{"formula": "cooperite (platinous sulfide)", "case": "under +0.75% shear between [110] and [001]", "xc": "revPBE0", "calculated lowest direct band-gap energy E_dir [eV]": 2.524, "measured": "unstrained PtS (P42/mmc): optical gap = 0.8 eV (298 K)"}